(010)-oriented ordered Ge$_{0.5}$Si$_{0.5}$O$_{2}$ surface (space group Pc), t$_{film}$ = 15.3 Å by HSE06@PBE => ionization potential (IP) 8.02 eV